DFT results

At the GGA-PBEsol level, the (103) surface of VTc2Si in P4/mmm shows a γ<sub>surf</sub> of 2.84 J/m².
According to HSE, tetragonal NaPrS<sub>2</sub> in P4/mmm, no. 123 (remark: 4f levels left out) has a calculated minimum vertical gap between the valence and conduction bands of 1.13 eV.
According to HSE, orthorhombic CaO (calcium oxide) in Cmcm, no. 63 has a net magnetization of 0.00 μ_B/atom.
According to r²SCAN, orthorhombic Ag<sub>2</sub>CaSi<sub>2</sub> in Pmma, no. 51 has a heat of formation of -0.25 eV per atom.
According to r²SCAN, trigonal CuMnOs<sub>8</sub> in P-3m1, no. 164 has a mean atomic volume of 13.9 A^3/atom.
At the r2SCAN, from the elastic constants level, tetragonal AlC<sub>2</sub>P in P-4m2, no. 115 shows a compressional wave speed in the polycrystal of 11.59 km s⁻¹, a shear-wave speed in the polycrystal of 7.24 km s⁻¹ and an elastic Debye temperature of 1073 K.
According to r2SCAN+rVV10, tetragonal PbSSeSr in P4/mmm, no. 123 has a mean atomic volume of 28.2 A^3/atom.
At the r²SCAN level, hexagonal MgO (magnesium oxide) in P6<sub>3</sub>/mmc, no. 194 (temperature: 300) shows a r2SCAN Boltzmann-transport lattice thermal conductivity κ<sub>l</sub> along the best-conducting direction at 300 K of 27.77 W/m-K, a mean κ<sub>lat</sub> at 300 K with no phonon–isotope scattering (r2SCAN phonon BTE) of 28.20 W/m-K, a four-phonon (4ph) share of scattering among the phonons responsible for heat transport at 300 K from the Peierls–Boltzmann equation in r2SCAN of 10.2 %, a Λ at κ<sub>cum</sub>/κ<sub>L</sub> = 0.5 (r2SCAN phonon BTE, 300 K) of 17.5 nm, a lattice contribution to the thermal conductivity along a at 300 K (Boltzmann transport, r2SCAN functional) of 27.77 W/m-K and a b-axis κ<sub>l</sub> at T = 300 K obtained by solving the BTE with the r²SCAN functional of 27.77 W/m-K. In the lab, MgO (NaCl structure, Fm-3m) shows a thermal conductivity of 37 W/(m K).
At the r2SCAN+rVV10 level, trigonal InSnTe<sub>3</sub>Y in P3m1, no. 156 shows a heat of formation of -0.84 eV per atom.
At the r²SCAN level, trigonal C<sub>8</sub>F<sub>18</sub>Li<sub>18</sub>Mn<sub>4</sub>Ni<sub>3</sub>O<sub>24</sub>Zn in P3, no. 143 shows a mean atomic volume of 8.9 A^3/atom.
According to r2SCAN+U, Ba10HgPtV6O24 in P-6 has a mass density of 5.17 g/cm^3 and an energy above the convex hull of competing phases of 78 meV per atom.
According to r2SCAN+rVV10, rhombohedral PtRh<sub>3</sub>SbTe<sub>3</sub>Y<sub>4</sub> in R3m, no. 160 has a bulk modulus K of 108 GPa.
At the r2SCAN+rVV10 level, CsRbSn2O3 in R-3m shows an elastic shear modulus of 23 GPa and a tensile modulus of 55 GPa.
At the r²SCAN level, a (112) slab of orthorhombic CaIn<sub>2</sub>S<sub>4</sub> (calcium indium sulfide) in Cccm, no. 66 shows a γ<sub>surf</sub> of 0.32 J/m².
According to optB86b-vdW, tetragonal SeTa<sub>2</sub> in P4/nmm, no. 129 has a net magnetization of 0.00 μ_B/atom.
At the r²SCAN level, cubic PRuV in F-43m, no. 216 shows an elastic shear modulus of 72 GPa and a tensile modulus of 194 GPa.